{"formula": "a free-standing (210) film of 5 cation layers cut from antipolar orthorhombic (Pbca) HfO2", "case": "indexed on a 10.0 × 5.2 × 5.0 Å cell, bare", "xc": "r2SCAN+rVV10", "remark": "not checked against measurements", "separation of cation layers 1 and 2 (layer 1 at the face with the higher vacuum level) [Å]": 1.848, "separation of cation layers 2 and 3 (layer 1 at the face with the higher vacuum level) [Å]": 1.600, "separation of cation layers 3 and 4 (layer 1 at the face with the higher vacuum level) [Å]": 2.174, "separation of cation layers 4 and 5 (layer 1 at the face with the higher vacuum level) [Å]": 1.298}
{"formula": "free-standing (112) slab of tetragonal (P42/nmc) Hf₀.₅Zr₀.₅O₂ with 8 cation layers", "case": "3.6 × 3.6 × 5.2 Å cell setting, Hf/Zr ordered in alternate layers, substitutional NH on 1 O site(s) per 37 Å² of each surface", "xc": "r2SCAN+rVV10", "remark": "not checked against measurements; it may have no barrier to the lower form; sensitive to the arrangement of H; only metastable", "separation of cation layers 1 and 2 (layer 1 at the face with the higher vacuum level) [Å]": 1.542, "separation of cation layers 2 and 3 (layer 1 at the face with the higher vacuum level) [Å]": 1.953, "separation of cation layers 3 and 4 (layer 1 at the face with the higher vacuum level) [Å]": 1.788, "separation of cation layers 4 and 5 (layer 1 at the face with the higher vacuum level) [Å]": 1.808, "separation of cation layers 5 and 6 (layer 1 at the face with the higher vacuum level) [Å]": 1.827, "separation of cation layers 6 and 7 (layer 1 at the face with the higher vacuum level) [Å]": 1.886}
{"formula": "unsupported 8-cation-layer ZrO₂ (100) slab cleaved from the monoclinic P21/c phase", "case": "pristine surface", "xc": "r2SCAN+rVV10", "remark": "not checked against measurements", "interlayer separation Δz between cation planes 1 and 2 (plane 1 at the surface, two-face average) [Å]": 2.216, "interlayer separation Δz between cation planes 2 and 3 (plane 1 at the surface, two-face average) [Å]": 2.807, "interlayer separation Δz between cation planes 3 and 4 (plane 1 at the surface, two-face average) [Å]": 2.261, "interlayer separation Δz between cation planes 4 and 5 (plane 1 at the surface, two-face average) [Å]": 2.805}
{"formula": "freestanding rutile-type TiO₂ (P42/mnm) nanosheet with (110) faces and a thickness of 4 cation layers", "case": "cell: 2×1, cell area: 38 Å², H₂O uptake: 4 per face per cell", "xc": "r2SCAN+rVV10", "remark": "not checked against measurements", "interlayer separation Δz between cation planes 1 and 2 (plane 1 at the surface, two-face average) [Å]": 3.241, "interlayer separation Δz between cation planes 2 and 3 (plane 1 at the surface, two-face average) [Å]": 3.260}
{"formula": "a free-standing (0001) film of 10 cation layers cut from layered hexagonal (P63/mmc) GaN", "case": "indexed on a 3.3 × 3.3 × 4.7 Å cell, bare", "xc": "r2SCAN+rVV10", "remark": "not checked against measurements", "interlayer separation Δz between cation planes 1 and 2 (plane 1 at the surface, two-face average) [Å]": 2.254, "interlayer separation Δz between cation planes 2 and 3 (plane 1 at the surface, two-face average) [Å]": 2.364, "interlayer separation Δz between cation planes 3 and 4 (plane 1 at the surface, two-face average) [Å]": 2.340, "interlayer separation Δz between cation planes 4 and 5 (plane 1 at the surface, two-face average) [Å]": 2.349, "interlayer separation Δz between cation planes 5 and 6 (plane 1 at the surface, two-face average) [Å]": 2.350}
{"formula": "a free-standing (0001) film of 8 cation layers cut from α (corundum, R-3c) Al2O3", "case": "indexed on a 4.8 × 4.8 × 13.0 Å cell, with 2 H2O taken up on each face per 20 Å² cell", "xc": "r2SCAN+rVV10", "remark": "not checked against measurements", "interlayer separation Δz between cation planes 1 and 2 (plane 1 at the surface, two-face average) [Å]": 1.968, "interlayer separation Δz between cation planes 2 and 3 (plane 1 at the surface, two-face average) [Å]": 2.214, "interlayer separation Δz between cation planes 3 and 4 (plane 1 at the surface, two-face average) [Å]": 2.160, "interlayer separation Δz between cation planes 4 and 5 (plane 1 at the surface, two-face average) [Å]": 2.157}
{"formula": "freestanding rutile-type SnO₂ (P42/mnm) nanosheet with (110) faces and a thickness of 4 cation layers", "case": "2×1 cell, with 2 × (O replaced by 2 F) on each face per 43 Å² cell", "xc": "r2SCAN+rVV10", "remark": "not checked against measurements", "interlayer separation Δz between cation planes 1 and 2 (plane 1 at the surface, two-face average) [Å]": 3.350, "interlayer separation Δz between cation planes 2 and 3 (plane 1 at the surface, two-face average) [Å]": 3.358}
{"formula": "a free-standing (0001) film of 10 cation layers cut from layered hexagonal (P63/mmc) ZnO", "case": "indexed on a 3.4 × 3.4 × 4.4 Å cell, bare", "xc": "r2SCAN+rVV10", "remark": "not checked against measurements", "interlayer separation Δz between cation planes 1 and 2 (plane 1 at the surface, two-face average) [Å]": 2.175, "interlayer separation Δz between cation planes 2 and 3 (plane 1 at the surface, two-face average) [Å]": 2.232, "interlayer separation Δz between cation planes 3 and 4 (plane 1 at the surface, two-face average) [Å]": 2.218, "interlayer separation Δz between cation planes 4 and 5 (plane 1 at the surface, two-face average) [Å]": 2.220, "interlayer separation Δz between cation planes 5 and 6 (plane 1 at the surface, two-face average) [Å]": 2.219}
{"formula": "a free-standing (11-20) film of 8 cation layers cut from wurtzite (P63mc) AlN", "case": "bare", "xc": "r2SCAN+rVV10", "remark": "not checked against measurements", "interlayer separation Δz between cation planes 1 and 2 (plane 1 at the surface, two-face average) [Å]": 1.318, "interlayer separation Δz between cation planes 2 and 3 (plane 1 at the surface, two-face average) [Å]": 1.611, "interlayer separation Δz between cation planes 3 and 4 (plane 1 at the surface, two-face average) [Å]": 1.534, "interlayer separation Δz between cation planes 4 and 5 (plane 1 at the surface, two-face average) [Å]": 1.561}
{"formula": "a free-standing (01-12) film of 14 cation layers cut from α (corundum, R-3c) Ga2O3", "case": "indexed on a 5.0 × 5.0 × 13.4 Å cell, bare", "xc": "r2SCAN+rVV10", "remark": "not checked against measurements", "interlayer separation Δz between cation planes 1 and 2 (plane 1 at the surface, two-face average) [Å]": 1.378, "interlayer separation Δz between cation planes 2 and 3 (plane 1 at the surface, two-face average) [Å]": 2.168, "interlayer separation Δz between cation planes 3 and 4 (plane 1 at the surface, two-face average) [Å]": 1.514, "interlayer separation Δz between cation planes 4 and 5 (plane 1 at the surface, two-face average) [Å]": 2.104, "interlayer separation Δz between cation planes 5 and 6 (plane 1 at the surface, two-face average) [Å]": 1.531, "interlayer separation Δz between cation planes 6 and 7 (plane 1 at the surface, two-face average) [Å]": 2.103}